First-principles data

Compound  Symmetry  System  Functional  Remark  Result
diffusion of subsurface N toward the Al/Ni-terminated NiAl(110) surface  -  the most weakly bound atom of an adsorbed layer of 10.0 N atoms/nm² (7 per cell), with the others left on the surface, from its most stable site 2.15 to 4.3 Å deep to that up to 2.15 Å deep  BEEF-vdW + harmonic transition-state theory on rescaled rev-vdW-DF2 geometries and vibrations  not checked against measurements; the layer reconstructs the surface, and other reconstructions may be lower  decimal logarithm of the rate constant k in reciprocal seconds at 200 °C 12.1; decimal logarithm of the rate constant k in reciprocal seconds at 300 °C 12.3; decimal logarithm of the rate constant k in reciprocal seconds at 400 °C 12.4
amorphous Ir72Ta18N10  -  melt-quenched, atoms at rest  LDA + Kubo-Greenwood on PBEsol geometries  the same calculation in r2SCAN missed its lab check on glasses; a learned potential made the glass  residual dc resistivity 128 μΩ cm
(10-10) α-quartz SiO2 bearing 7.6 vicinal OH groups per nm²  -  etch step (*O)2SiF2 + HF(g) + NH3(g) → (*O)SiF3 + *OH + NH3(g) (HF breaking the Si-O back bond, with NH3 as the proton's relay; once the site has reacted with 1 HF), 1.31 nm² cell  RPBE//r²SCAN+rVV10  not checked against measurements; a better way to the gas may need less  desorption energy of the gas-phase product 0.12 eV
4H-SiC  -  S(C)-S(C) pair, 4H polytype, charge +1, spin 1/2, on the hexagonal site of C and the quasi-cubic site of C, about Cs symmetry, nucleus: Si with 3 C at 1.84 to 1.86 Å and 1 S at 2.29 Å, with the most spin  r²SCAN on HSE06 geometries  -  integrated spin magnetization in the atom's Voronoi volume 0.251 electrons
Hf0.5Zr0.5O2:Ho (Pca2₁, 12.5% cation-site substitution, 3.12% of O sites vacant for charge balance)  -  stress-free, one quasi-random Hf14Zr14Ho4O62 cell, uniform polarization reversal with oxygen crossing the cation planes, through Pbcm  r²SCAN  not checked against measurements  energy barrier to polarisation reversal, ΔEb 175.2 meV per formula unit; energy of the switched state relative to the initial state, with the dopant sites unchanged 22.8 meV per formula unit; Ps along c (ΔP/2) 70.6 μC/cm2
PbZrO3  Pbam  Ag on Zr's site  r²SCAN  -  distance between Ag and its nearest neighbor O in the +1 charge state 2.04 Å; distance of the Ag atom from the lattice site, charge +1 0.09 Å; distance between Ag and its nearest neighbor O in the 0 charge state 2.04 Å; distance of the Ag atom from the lattice site, charge 0 0.06 Å; distance between Ag and its nearest neighbor O in the -2 charge state 2.15 Å; distance of the Ag atom from the lattice site, charge -2 0.08 Å
SiO2 on Si0.5Ge0.5(001) strained to Si  -  Si dangling bond (backed by two Si and one Ge, a centre of the Pb family) near the interface, 0.9 Å into the Si0.5Ge0.5 from interface 1, total charge 0, reaction: Si-F + H2O → Si-OH + HF  r²SCAN  one path at one site in one model; the reactants have a lower arrangement; not checked against measurements  forward energy barrier 0.89 eV; ΔE = E_final − E_initial -0.05 eV
amorphous InGaZnO_x (In/Ga/Zn molar ratio 10/1/1)  -  O atom (of a hydroxyl; neighbours Zn at 2.05 Å (which has 5 O), In at 2.26 Å (6 O), In at 2.27 Å (6 O); H at 0.968 Å; 0.97 Å from the defect) at interstitial H (charge +1; as a hydroxyl; nearest metals Zn at 2.5 Å, In at 2.7 Å, In at 2.8 Å, In at 2.8 Å and In at 3.4 Å)  r²SCAN with half a core hole  such values missed their lab check; a learned potential made the glass  shift in the O K-edge absorption threshold with respect to the same atom without the defect 2.57 eV; shift of the intensity-weighted mean energy of the O K-edge absorption vs. the same atom with the defect absent 1.55 eV